First-principles data

1. orthorhombic Nb3WMo8 intermetallic in Immm: r2SCAN permittivity at 633 nm (ε1) -1.6, permittivity at 633 nm (ε2) 26
2. monoclinic strontium calcium antimonide Sr2Ca3Sb4 in P21/c: r2SCAN+rVV10 bulk modulus 40 GPa